Task: estimate the PBEsol result for a slab cut parallel to the (010) plane of W-Ga-Al compound W2Ga2Al7 (~12 Å thick, indexed on the ordered crystal's axes).
Answer: work function 4.06 eV

Task: estimate the HISS result for the (100) facet of LaGe (lanthanum germanide) (Cmcm) (11.3 Å thick film).
Answer: work function 3.50 eV

Q: What does HSE06 give for BaPt2GeBi(100) surface (P21/m) (14.3 Å thick film)?
A: The work function is 3.59 eV.

Q: What does r2SCAN+SOC give for ordered LaP0.8Sb0.2(100) surface (C2/m) (18.6 Å thick film)?
A: The work function is 2.80 eV.

Task: estimate the LDA result for TiPo(10-10) surface (P63/mmc) (6.5 Å thick film).
Answer: work function 3.94 eV

Task: estimate the PBEsol result for the (101) facet of Hf-In-Sn compound Hf4InSn (P4/mcc) (8.6 Å thick film).
Answer: work function 3.90 eV

Q: What does SOGGA give for the (001) facet of Y-Co-Al compound YCoAl2 (Cmcm) (10.5 Å thick film)?
A: The work function is 3.97 eV.

Q: What does LDA give for the (010) facet of Sc-Zr-In compound ScZr4In (Cmmm) (21.2 Å thick film)?
A: The work function is 3.48 eV.

Task: estimate the SOGGA result for the (11-20) facet of SrIn2P2 (strontium indium phosphide) (R-3m) (6.1 Å thick film) (remark: doubtful).
Answer: work function 3.64 eV

Q: What does PBEsol give for a slab cut parallel to the (101) plane of Ni-Cu-In compound NiCuIn4 (slab thickness ca. 7 Å, Miller indices {111} in the underlying cubic lattice, Sn substitution at the outermost In positions)?
A: The work function is 4.38 eV.

Task: estimate the BEEF-vdW result for the (11-20) facet of Ba-La-Pd-Ga compound BaLaPd2Ga2 (P-3m1) (9.0 Å thick film).
Answer: work function 3.23 eV

Task: estimate the PBEsol result for the (10-10) facet of TiIrP (titanium iridium phosphide) (P-62m) (16.1 Å thick film).
Answer: work function 4.07 eV

Task: estimate the r²SCAN result for the (110) facet of Sr-Sn compound SrSn4 (Cmcm) (18.3 Å thick film).
Answer: work function 3.33 eV

Q: What does r2SCAN+SOC give for the (101) facet of Ti2WSi2 (titanium tungsten silicide) (P4/mbm) (10.6 Å thick film)?
A: The work function is 3.98 eV.

Task: estimate the PBEsol result for rock-salt GaP(001) surface (5.1 Å thick film).
Answer: work function 5.31 eV
As measured, GaP (F-43m) has a work function of 4.7 eV.

Task: estimate the optB86b-vdW result for the (110) facet of Sc-Hf-Rh-Co compound ScHfRhCo (F-43m) (4.5 Å thick film).
Answer: work function 3.94 eV